According to r²SCAN+rVV10, Ag3Sr4Li (Pmm2) has an E_form of -0.19 eV atom⁻¹.